DFT results

## trifluoroacetylacetone (enol) adsorbed on Si(100)-(2×1), with one H on each dimer atom, coverage 0.85 per nm², reacted: C5H6O2F3 (with H from the surface, on Si), 1 O-H bond opened and 1 O-H bond formed
rev-vdW-DF2//r2SCAN+rVV10 results
remark: not checked against measurements; other products may be lower
reactive adsorption energy E_ads vs. gas-phase adsorbate (more negative = stronger binding): -1.24 eV

## SiHMe3 adsorbed on dried amorphous SiO2, with strained, exposed Si and 1.4 free OH per nm², coverage 0.69 per nm², reacted: split into SiC3H9 (on O) and H (on Si), 1 Si-H bond opened
r2SCAN+rVV10 results
remark: this method missed its lab check; one small patch, and a learned potential made the glass; the surface is metastable, as it has a lower form; other products may be lower
reactive adsorption energy E_ads vs. gas-phase adsorbate (more negative = stronger binding): -3.16 eV